Calculated properties

formula & space group & case & functional & remark & result \\
\hline
O vacancy in the near-interface region of amorphous Al₂O₃ on a single WSe₂ layer & - & at a depth of 5.8 Å in amorphous Al₂O₃ from interface 1, 4-fold coordinated by Al & HSE06+D3(BJ) & one site in one model; one charge is only metastable; the glass itself may hold the carrier; an unsure charge correction; a lower structure may be missing; this method missed its lab check; includes rebonding & vertical transition level εv(+1 → +2) above the monolayer WSe₂ valence band maximum -0.11 eV; reorganisation energy released in charge state +2 after vertical charge transition from +1 2.80 eV; mass-weighted distortion ΔQ (+2/+1) 8.9 amu^½ Å \\
clean Cu₂O(111) & - & etch step COF2(g) → COF (on 1 Cu and 1 O) + F (on 2 Cu), with the surface's Cu-Cu formed, and Cu-Cu, Cu-Cu, Cu-O and Cu-O parted (COF2 breaking its C-F bond), 1.24 nm² supercell & RPBE//r2SCAN+rVV10 & not checked against measurements; the adsorbed state is a chemically bound adduct; the path starts from an adduct; the reference surface relaxed to a lower form; the surface is metastable, as it has a lower form & adsorption energy of the reactant in the initial state, negative when bound 0.14 eV \\
hafnium zirconate & Cmmm, no. 65 & potassium in an interstitial position & r²SCAN & - & Q_Bader(K), q = +1 0.70 e \\
amorphous SiO₂ surface with OH at an areal density of 4.1 nm⁻² & - & C atom (in a molecule with no bond to the surface; bonded to 3 H and N) of intact adsorbed HNEtMe, coverage 0.69 × 10¹⁴ cm⁻² & r2SCAN+rVV10 & one small patch, and a learned potential made the glass; the surface is metastable, as it has a lower form; at best metastable, as a reacted form is lower & shortest C–H bond length 1.09 angstrom; maximum bond distance r_max(C–H) 1.10 angstrom; C-N bond distance 1.47 angstrom; height h above the top non-H atom of the adsorbate-free slab 0.6 angstrom \\
Al(OH)₂(H₂O)-OSi(OH)₃ (cluster model of aluminum silicate) undergoing acid hydrolysis of its Al-O bond by H₃O⁺ in water & - & 3 extra explicit H2O, [etchant] = 1 M, hydrolysis pathway & PBE0-D3(BJ)/SMD//B3LYP-D4 & this method missed its lab check; includes the metal's uptake of water; the metal may hold too few waters; forms with a further bridge, which can be much lower, were left out & reactant-complex free energy at 25 °C, referenced to the free reactants -15.1 kJ mol⁻¹; ΔG of the product complex vs. separated reactants (25 °C) 8.4 kJ mol⁻¹ \\
gaseous Al(iPr-amd)(CH3)2 & - & 10 Pa in 100 Pa of N2, iPr-amd: N,N'-diisopropylacetamidinate & unimolecular rate theory on r2SCAN-D4//PBE0-D3(BJ) & the same calculation in ωB97M-V missed its lab check on main-group rates & log10 of an upper bound on the summed rates of all one-step unimolecular decomposition channels in s⁻¹ at 400 °C -1.8 \\
amorphous In-Ga-Zn oxide (In:Ga:Zn = 3:1:2) & - & O atom (of those within 4 Å) whose 1s level changes most at an O vacancy (charge 0) & r2SCAN with half a core hole & such values missed their lab check; a learned potential made the glass; some sites may ionize in a larger cell; some sites include a lasting rearrangement of the glass & O K-edge absorption centroid shift relative to the same atom without the defect, averaged over 24 sites -0.14 eV; shift in the centre of gravity of the O K-edge absorption with respect to the same atom in the absence of the defect, minimum across 24 sites -0.55 eV; O K-edge absorption centroid shift relative to the same atom without the defect, maximum over 24 sites 0.25 eV; 1σ scatter of the O K-edge XAS center-of-gravity shift over 24 sites 0.22 eV; first-moment (centroid) shift ΔE of the O K-edge absorption versus the same atom in the defect-free host, mean for the 5 sites coordinated to 3 In and 1 Zn -0.06 eV; centroid shift of the O K-edge X-ray absorption, same atom with versus without the defect, mean over 5 sites bonded to 1 In, 1 Ga and 2 Zn -0.16 eV \\
amorphous indium gallium zinc oxide with an atomic ratio of In:Ga:Zn = 1:2:1 & - & O atom (bonded to 1 In and 2 Ga; 3.33 Å from the defect) at an O vacancy with one H 3.9 Å away (charge -1; as H on metal; the missing O was bonded to 2 Ga and 1 Zn; the metals nearest to the vacant site are Ga at 1.3 Å, Ga at 2.1 Å, In at 2.1 Å, Ga at 3.3 Å and Ga at 3.4 Å) & r²SCAN & not checked against measurements; a learned potential made the glass; metals trap two of the electrons, and in HSE06 such forms are almost never as stable as charge +1; without the cell's charged background, about 0.2 eV higher per unit of positive charge; with the core hole its sign may differ & initial-state chemical shift of the O 1s binding energy from its mean in the defect-free film -0.56 eV; initial-state O 1s core-level binding energy shift relative to the same atom in the defect-free structure -0.26 eV \\